Simulation summary

* Sr₂CrSbO₆ (I4/m): r2SCAN+U splitting between the top valence band and the next same-spin band 0.14 eV
* LiCrAs₂O₇ (C2): r2SCAN+U splitting between the top valence band and the next same-spin band 0.02 eV